MoVKO6 [Cm, #8] by HSE06 => theoretical band gap 3.97 eV